DFT results

Crystal & Symmetry & Theory & Strongest infrared line [cm-1] & Strongest infrared line's intensity [km/mol] & Total infrared intensity [km/mol] & Highest polar longitudinal frequency [cm-1] \\
\hline
CaTiSi$_2$O$_7$ & C2 & r²SCAN & 856 & 2229 & 13015 & 1106 \\
CaMnSi$_2$O$_6$ & C2/c & PBEsol+U & 827 & 1110 & 7178 & 1099 \\